| Formula | Symmetry | Case | Method | Result | experimental value |
|---|---|---|---|---|---|
| MgBeI4 | I-42m | - | HSE06 | calculated direct band gap 4.39 eV | - |
| Ti2TcCoB2 | P21/m | - | PBEsol | net magnetic moment μ 0.0 Bohr magnetons per atom | - |
| BaMg2Mo3O12 | P63/m | - | r2SCAN+U | net magnetic moment μ 0.0 Bohr magnetons per atom | - |
| KLiPtSe3 | C2/m | - | vdW-DF-cx | formation energy -0.7 eV/atom | - |
| AlPO4 | P-421c | - | DD-r2SCANH | calculated bandgap 11.3 eV | AlPO4 (phase not stated): optical gap 8.1 eV |
| Th3Ni2RhAl3 | P-62m | spin-restricted | r2SCAN | atomic volume 20 Å^3/atom | - |
| UNiOs | Imma | (011) surface | r2SCAN | E_surf 2.2 J/m² | - |
| LaMn2As2 | I4/mmm | - | PBE | formation energy -0.7 eV/atom | - |
| BaAcCu2O5 | P4/mmm | - | r2SCAN | mass density 7.56 g/cm3; energy above the convex hull of competing phases 38 meV/atom; E_coh per atom 5.12 eV/atom; D(EF) 0.35 per eV per atom | - |
| MgZrAu2 | Fm-3m | - | PBE | mass density 11.08 g/cm3; energy above the convex hull of competing phases -36 meV/atom; E_coh per atom 4.07 eV/atom; D(EF) 0.49 per eV per atom | - |
| Li2CoSi3 | R-3m | - | r2SCAN | calculated bandgap 0.0 eV | - |
| LaFe2As2 | I4/mmm | - | r2SCAN | mass density 7.03 g/cm3; energy above the convex hull of competing phases 53 meV/atom; E_coh per atom 4.52 eV/atom; D(EF) 0.33 per eV per atom | - |
| LiTi3O2N2 | C2/m | - | r2SCAN | formation energy -2.4 eV/atom | - |
| VOClF | Cc | - | r2SCAN+U | atomic volume 15 Å^3/atom | - |
| MgBi | R-3m | - | r2SCAN+rVV10 | atomic volume 28 Å^3/atom | - |
| InTaSe2 | P-6m2 | - | r2SCAN | mass density 7.89 g/cm3; energy above the convex hull of competing phases -13 meV/atom; E_coh per atom 4.60 eV/atom; D(EF) 0.39 per eV per atom | - |
| Ca4Fe2Ti2O11 | Cc | - | r2SCAN | formation energy -2.9 eV/atom | - |
| NaPd2AlO6 | C2/m | - | r2SCAN+rVV10 | compression modulus 71 GPa | - |
| NaTaN2 | R-3m | - | G0W0 with spin-orbit coupling | calculated bandgap 2.2 eV | - |
| MoBO4 | I41/amd | - | r2SCAN+U | atomic volume 9 Å^3/atom | - |
| KNiAlF6 | P312 | - | r2SCAN+rVV10 | formation energy -3.2 eV/atom | - |
| RbBaSrCd6 | Imm2 | - | r2SCAN | formation energy -0.2 eV/atom | - |
| Zn2BeMoN4 | Pna21 | - | HSE06 | calculated bandgap 3.4 eV | - |
| MnTcI2Br4 | C2 | - | r2SCAN+U | site magnetic moment (max.) 4.53 μB; spontaneous magnetization 0.00 T; energetic preference for ferromagnetism over the lowest-lying alternative ordering -15.2 meV per magnetic atom | - |
| Pt2GaI5Cl2 | I41 | - | r2SCAN+D4 | atomic volume 37 Å^3/atom | - |
| PbF4 | P62 | - | r2SCAN | mass density 7.44 g/cm3; energy above the convex hull of competing phases 34 meV/atom; E_coh per atom 3.29 eV/atom | PbF4 (I4/mmm): density 6.7 g/cm³, cohesive energy 3.02 eV per atom (heats of formation) |
| LuPdAl2 | Cmcm | - | r2SCAN | formation energy -0.8 eV/atom | - |
| AcHg2In | Fm-3m | - | r2SCAN | net magnetic moment μ 0.0 Bohr magnetons per atom | - |
| LuHgAsTe | P3m1 | - | r2SCAN+rVV10 | compression modulus 60 GPa | - |
| CsFeI3 | P63/mmc | - | r2SCAN+rVV10 | mass density 4.99 g/cm3; energy above the convex hull of competing phases 13 meV/atom; E_coh per atom 2.94 eV/atom | - |
| zeta-Ta4C3 | R-3m | - | r2SCAN | compression modulus 303 GPa | - |
| Al2B2P2O11 | C2 | - | r2SCAN | net magnetic moment μ 0.0 Bohr magnetons per atom | - |